DFT results

Task: estimate the hybrid DFT (HSE06) result for RbCdSbBr3Cl3 (P1) (remark: doubtful: it includes the strain energy of another functional's geometry).
Answer: energy of mixing from RbCdSbCl6 and RbCdSbBr6 in the P312 structure 0.545 meV/atom